- Na₄HgP₂ (R3̄m), neutral vacant sodium site (Va(Na)) (10-fold site), 28-atom host supercell, chemical potentials taken from the elemental phases: GGA-PBEsol (remark: doubtful) E_form 1.73 eV
- MgZnAl₄O₈ (F4̄3m), neutral vacant oxygen site (Va(O)) (next to 3 Al and 1 Zn), 28-atom host supercell, chemical potentials taken from the elemental phases: GGA-PBEsol E_form 5.86 eV